{"compound": "aqueous [Hf(SO4)(H2O)7]²⁺ ion", "system": "square antiprismatic, singlet, ligand bound by 1 sulfuryl O; ligand, in any protonation state: sulfate", "method": "ωB97M-V/SMD//B3LYP-D4 with no outer waters", "Wiberg bond order from Hf to the ligand's sulfuryl O": 0.67, "smallest Hf–O(water) Wiberg bond index (WBI)": 0.37, "maximum Hf–OH₂ Wiberg bond index": 0.44}